Simulation summary

Mg2SiGeO6 (Cm) / GGA-PBE / mean interatomic distance between germanium and its 6 nearest neighbouring atoms 1.940 angstrom / mean interatomic distance between silicon and its 6 nearest neighbouring atoms 1.860 angstrom